DFT results

At the hybrid DFT (HSE06) level, Fe on La's site in hexagonal La2O3 in P-3m1 (net spin 7 μB at charge +2 and 6 μB at charge +1) (remark: the carrier changes its orbital on the way; one vibration describes it poorly; the host also self-traps holes; from an extrapolated curve; such barriers missed their lab check, and real ones can be far lower) shows a classical activation energy for hole capture at charge +1, from the CC diagram of 0.06 eV and a hole capture barrier from Marcus theory (initial charge state +1) of 0.06 eV.

At the DFT (r2SCAN) level, a Cu dopant on a Zn site (CuZn) in wurtzite ZnO in P63mc, #186 (total magnetic moment 2 μB for q = +1 and 1 μB for q = 0) (remark: from an extrapolated curve; such barriers missed their lab check, and real ones can be far lower) shows a classical activation energy for electron capture at charge +1, from the CC diagram of 0.32 eV, a Marcus barrier for conduction-band electron capture by the +1 charge state of 0.43 eV, a classical activation energy for hole capture at charge 0, from the CC diagram of 0.07 eV and a hole capture barrier from Marcus theory (initial charge state 0) of 0.08 eV.

According to HISS, a Cu dopant on an Al site (CuAl) in rhombohedral perovskite AlLaO3 (total magnetic moment 1 μB for q = -1 and 0 μB for q = -2) (remark: such barriers missed their lab check, and real ones can be far lower) has a classical activation energy for electron capture at charge -1, from the CC diagram of 0.00 eV and a Marcus barrier for conduction-band electron capture by the -1 charge state of 0.00 eV.

At the hybrid DFT (HSE06) level, Au on Mg's site in MgO in Fm-3m (net spin 2 μB at charge +1 and 1 μB at charge 0) (remark: the spin is unsure; the carrier changes its orbital on the way; from an extrapolated curve; such barriers missed their lab check, and real ones can be far lower) shows a classical activation energy for electron capture at charge +1, from the CC diagram of 1.53 eV.

According to DFT (r2SCAN), an Y dopant on a Ti site (YTi) in anatase TiO2 in I41/amd, #141 (total magnetic moment 1 μB for q = 0 and 0 μB for q = -1) (remark: the same atoms are lower as another defect; such barriers missed their lab check, and real ones can be far lower) has a classical activation energy for electron capture at charge 0, from the CC diagram of 0.20 eV.

According to HISS, a Si dopant on an As site complexed with a Ga-site vacancy (SiAs–VGa) in zinc-blende GaAs (total magnetic moment 0 μB for q = -2 and 1 μB for q = -3) (remark: the pair isn't bound at some charges; from an extrapolated curve; such barriers missed their lab check, and real ones can be far lower) has a classical activation energy for electron capture at charge -2, from the CC diagram of 0.05 eV.

According to DD-r²SCAN, a Hg dopant on a Ti site (HgTi) in tetragonal TiSrO3 (total magnetization (μB): 0 for q = 0, 1 for q = -1, metastable minimum for q = 0) (remark: one charge is never the lowest (negative U); depends on the cell's size; may include a distortion of the host itself; such barriers missed their lab check, and real ones can be far lower) has a classical activation energy for electron capture at charge 0, from the CC diagram of 0.34 eV, a Marcus barrier for conduction-band electron capture by the 0 charge state of 0.46 eV, a classical activation energy for hole capture at charge -1, from the CC diagram of 0.01 eV and a hole capture barrier from Marcus theory (initial charge state -1) of 0.00 eV.

According to hybrid DFT (HSE06), a N dopant on an O site complexed with a H interstitial defect (N_O–H_i) in bixbyite In2O3 (total magnetization (μB): 1 for q = +1, 0 for q = 0, metastable minimum for q = +1) (remark: one charge is never the lowest (negative U); the host also self-traps holes; from an extrapolated curve; such barriers missed their lab check, and real ones can be far lower) has a classical activation energy for hole capture at charge 0, from the CC diagram of 0.00 eV.

At the HISS level, Mn on Y's site in bixbyite Y2O3 (on the Y site with 6 O neighbours at a mean 2.28 Å, net spin 4 μB at charge +2 and 3 μB at charge +1) (remark: the same atoms are lower as another defect; the carrier changes its orbital on the way; the host also self-traps holes; such barriers missed their lab check, and real ones can be far lower) shows a classical activation energy for hole capture at charge +1, from the CC diagram of 0.10 eV and a hole capture barrier from Marcus theory (initial charge state +1) of 0.09 eV.

According to DD-r²SCAN, an Au substitutional complexed with an O interstitial defect (Au_Si–O_i) in Si-I (total magnetic moment 1 μB for q = 0 and 0 μB for q = -1) (remark: such barriers missed their lab check, and real ones can be far lower) has a classical activation energy for electron capture at charge 0, from the CC diagram of 0.25 eV, a Marcus barrier for conduction-band electron capture by the 0 charge state of 0.20 eV and a hole capture barrier from Marcus theory (initial charge state -1) of 0.72 eV.

According to DFT (r2SCAN), a Be-site vacancy (VBe) in bromellite (BeO) (total magnetic moment 3 μB for q = +1 and 2 μB for q = 0) (remark: such barriers missed their lab check, and real ones can be far lower) has a classical activation energy for hole capture at charge 0, from the CC diagram of 0.01 eV and a hole capture barrier from Marcus theory (initial charge state 0) of 0.01 eV.

At the HISS level, an Y dopant on a Hf site complexed with an O-site vacancy (YHf–VO) in baddeleyite-type HfO2 (3-fold Hf-coordinated O site, mean distance 2.08 Å, total magnetic moment 0 μB for q = +1 and 1 μB for q = 0, metastable configuration for q = 0) (remark: such barriers missed their lab check, and real ones can be far lower) shows a classical activation energy for electron capture at charge +1, from the CC diagram of 0.08 eV and a Marcus barrier for conduction-band electron capture by the +1 charge state of 0.07 eV.

According to DD-r²SCAN, a Pd dopant on an Al site (PdAl) in 2H-AlN (total magnetic moment 1 μB for q = +2 and 2 μB for q = +1) (remark: such barriers missed their lab check, and real ones can be far lower) has a classical activation energy for hole capture at charge +1, from the CC diagram of 0.00 eV and a hole capture barrier from Marcus theory (initial charge state +1) of 0.00 eV.

At the DD-r²SCAN level, a N dopant on an O site complexed with an O-site vacancy (NO–VO) in monoclinic Ga2O3 (first O site 3-coordinate by Ga, mean 1.91 Å, second O site 4-coordinate by Ga, mean 2.01 Å, spin-only moments 1 μB (charge 0) and 0 μB (charge -1), charge -1 in a higher-lying local minimum) (remark: one charge is never the lowest (negative U); the host also self-traps holes; from an extrapolated curve; such barriers missed their lab check, and real ones can be far lower) shows a classical activation energy for hole capture at charge -1, from the CC diagram of 1.99 eV.

At the DD-r²SCAN level, a Ta interstitial defect (Ta_i) in corundum (Al2O3) (total magnetic moment 1 μB for q = +2 and 2 μB for q = +1) (remark: one charge is never the lowest (negative U); such barriers missed their lab check, and real ones can be far lower) shows a classical activation energy for electron capture at charge +2, from the CC diagram of 1.62 eV and a Marcus barrier for conduction-band electron capture by the +2 charge state of 1.58 eV.

At the DFT (r2SCAN) level, antisite N on the B sublattice (NB) in h-BN (total magnetic moment 1 μB for q = +1 and 0 μB for q = 0) (remark: from an extrapolated curve; such barriers missed their lab check, and real ones can be far lower) shows a classical activation energy for hole capture at charge 0, from the CC diagram of 0.09 eV.